Computed values

Calculations on Re(0001) in contact with LiF(001) with r2SCAN+rVV10 with HSE06 band edges yield a barrier height ΦBn of 6.39 eV.
Calculations on Pt(111) in contact with Mo2C(101) with r2SCAN+rVV10 yield a film–substrate separation of 1.97 Å.